{"formula": "monoclinic Ge2Se3Sn2Te", "sg": "Pm", "case": "nanosheet, N = 2 layers", "xc": "optB88-vdW", "reciprocal of the direction-averaged inverse hole effective mass [m_e]": 0.177}
{"formula": "trigonal SeSn3Te2", "sg": "P-3m1", "case": "neutral tellurium self-interstitial, 24 atoms per supercell", "xc": "DFT-PBEsol", "largest displacement of a host atom [Å]": 0.811}
{"formula": "orthorhombic CW2(001) slab", "sg": "Pbcn", "case": "thickness t = 5.2 Å", "xc": "AM05", "remark": "doubtful", "density of electronic states g(E) within roughly 0.2 eV on either side of the Fermi level [states/eV per atom]": 0.363}
{"formula": "Ca2SnGe", "case": "(010) film, about 9 Å thick (on the ordered crystal's own axes), with Sr for the outermost Ca", "xc": "optB88-vdW", "work function φ [eV]": 3.31}